## CaAlGeN3 (Cc), (010) surface
G0W0@r²SCAN, with the vacuum from r²SCAN results
G0W0 electron affinity of the most stable surface: 1.02 eV
ionisation energy of the most stable surface (G₀W₀): 5.25 eV